DFT results

Formula; Case; Theory; Remark; Result
amorphous SiO2 with 4.1 OH per nm²; "reaction Mo(CO)6 → Mo(CO)5* + CO at a full inhibitor layer of 2,2,6,6-tetramethyl-3,5-heptanedione (enol) (bound by Hthd + OH* → C11H19O2* + H2O; 1.4 per nm²), 1.45 nm² cell, gas at 10 Pa"; transition-state theory on ωB97M-V//r2SCAN+rVV10; "not checked against measurements; an unconfirmed saddle; one patch of a glass that a learned potential made; the reference layer relaxed to a lower form; the separated products may be too high; the slab has a lower form; with estimated vibrations"; "log10(r_net / s⁻¹) per site at 150 °C, competing reactions neglected -12.7; log10(r_net / s⁻¹) per site at 250 °C, competing reactions neglected -10.4; log10(r_net / s⁻¹) per site at 350 °C, competing reactions neglected -8.7"
OH-terminated amorphous HfO2 (6.7 OH nm⁻²); "reaction O-H* + Hf(OtBu)4 → O-Hf(OtBu)3* + tBuOH (Hf(OtBu)4 = tetrakis(tert-butoxo)hafnium) at a full inhibitor layer of (dimethylamino)trimethylsilane (bound by SiMe3(NMe2) + H* → SiC3H9* + C2H7N; 2.5 per nm²), less one molecule per cell,, A = 1.19 nm², P = 10 Pa"; transition-state theory on optB88-vdW//r2SCAN+rVV10; "not checked against measurements; crowded by its periodic images; one patch of a glass that a learned potential made; with estimated vibrations"; "log10(r_net / s⁻¹) per site at 150 °C, competing reactions neglected -7.5; log10(r_net / s⁻¹) per site at 250 °C, competing reactions neglected -5.8; log10(r_net / s⁻¹) per site at 350 °C, competing reactions neglected -6.0"
amorphous Si3N4 with 4.3 NH2 and 4.3 NH per nm²; "reaction Mo(MeCp)(CO)2(NO) → Mo(MeCp)(CO)(NO)* + CO (Mo(MeCp)(CO)2(NO) = dicarbonyl(methylcyclopentadienyl)(nitrosyl)molybdenum) at a full inhibitor layer of acetic acid (bound by AcOH + NH2* → C2H3O2* + NH3; 4.3 per nm²), less one molecule per cell,, 1.16 nm² cell, gas at 10 Pa"; transition-state theory on optB88-vdW//r2SCAN+rVV10; "not checked against measurements; its edge-sharing tetrahedra may be unusually reactive; one patch of a glass that a learned potential made; the slab has a lower form; with estimated vibrations"; "log10(r_net / s⁻¹) per site at 150 °C, competing reactions neglected -11.5; log10(r_net / s⁻¹) per site at 250 °C, competing reactions neglected -9.6; log10(r_net / s⁻¹) per site at 350 °C, competing reactions neglected -8.4"
clean Ru(0001); "reaction [CH3O3S]* + Ru(tmm)(CO)3 → [CH3O3S]Ru(tmm)(CO)2* + CO (Ru(tmm)(CO)3 = tricarbonyl(trimethylenemethane)ruthenium) at a full inhibitor layer of methanesulfonic acid (bound by MeSO3H → CH3SO3* + ½ H2; 5.7 per nm²), A = 1.57 nm², P = 10 Pa"; transition-state theory on optB88-vdW//r2SCAN+rVV10; "not checked against measurements; a product has no bond to the surface, and might desorb; an unconfirmed saddle; with estimated vibrations"; "log10(r_net / s⁻¹) per site at 150 °C, competing reactions neglected -13.1; log10(r_net / s⁻¹) per site at 250 °C, competing reactions neglected -10.8; log10(r_net / s⁻¹) per site at 350 °C, competing reactions neglected -9.2"
clean W(110); "reaction SiH3(NSi2H6) → SiH2(NSi2H6)* + H* at a full inhibitor layer of aniline (bound by aniline → C6H6N* + ½ H2; 2.0 per nm²), A = 1.48 nm², P = 10 Pa"; transition-state theory on r2SCAN+rVV10; "not checked against measurements; from a constrained structure, not a true saddle; other bonds change too; with estimated vibrations"; "log10(r_net / s⁻¹) per site at 150 °C, competing reactions neglected 4.4; log10(r_net / s⁻¹) per site at 250 °C, competing reactions neglected 4.3; log10(r_net / s⁻¹) per site at 350 °C, competing reactions neglected 4.3"
clean TiN (100) facet; "reaction Mo(cht)(CO)3 → Mo(cht)(CO)2* + CO* (Mo(cht)(CO)3 = tricarbonyl(cycloheptatriene)molybdenum) at a full inhibitor layer of butylphosphonic acid (bound by BuPO3H2 → PC4H10O3* + ½ H2; 5.6 per nm²), less one molecule per cell,, A = 1.78 nm², P = 10 Pa"; transition-state theory on rev-vdW-DF2//r2SCAN+rVV10; "not checked against measurements; a surface atom is drawn up, over an unknown barrier; from a constrained structure, not a true saddle; its electronic state is in doubt; the final products' energy is unknown; with estimated vibrations"; "log10(r_net / s⁻¹) per site at 150 °C, competing reactions neglected -102.9; log10(r_net / s⁻¹) per site at 250 °C, competing reactions neglected -83.9; log10(r_net / s⁻¹) per site at 350 °C, competing reactions neglected -70.9"
OH-terminated amorphous Al2O3 (7.2 OH nm⁻²); "reaction O-H* + Mo(PhEt)2 → O-Mo(PhEt)(PhEt·H)* (Mo(PhEt)2 = bis(ethylbenzene)molybdenum) at a full inhibitor layer of acetic acid (bound by AcOH + OH* → C2H3O2* + H2O; 5.4 per nm²), less one molecule per cell,, A = 1.11 nm², P = 10 Pa"; transition-state theory on rev-vdW-DF2//r2SCAN+rVV10; "not checked against measurements; a surface atom is drawn up, over an unknown barrier; an unconfirmed saddle; one patch of a glass that a learned potential made; the product can fall back, so it assumes a further step that takes 1 s; the reference layer relaxed to a lower form; the slab has a lower form; with estimated vibrations"; "log10(r_net / s⁻¹) per site at 150 °C, competing reactions neglected -36.2; log10(r_net / s⁻¹) per site at 250 °C, competing reactions neglected -32.4; log10(r_net / s⁻¹) per site at 350 °C, competing reactions neglected -29.8"
clean Cu(111); reaction Ru(EtCp)(dmpd) → Ru(EtCp)* + dmpd* (Ru(EtCp)(dmpd) = (2,4-dimethylpentadienyl)(ethylcyclopentadienyl)ruthenium), A = 0.88 nm², P = 10 Pa; transition-state theory on rev-vdW-DF2//r2SCAN+rVV10; "this method missed its lab check on sticking probabilities; a higher saddle may lie on the way; a structure isn't fully relaxed; crowded by its periodic images; the product can fall back, so it assumes a further step that takes 1 s; the saddle covers only part of the step; with estimated vibrations"; "log10(r_net / s⁻¹) per site at 150 °C, competing reactions neglected -16.2; log10(r_net / s⁻¹) per site at 250 °C, competing reactions neglected -15.9; log10(r_net / s⁻¹) per site at 350 °C, competing reactions neglected -15.6; log10(r_net / s⁻¹) per site at 450 °C, competing reactions neglected -15.4"